When Li2TlAgCl6 (No. 146) is calculated with r²SCAN, the r2SCAN gap without the coupling is 1.36 eV.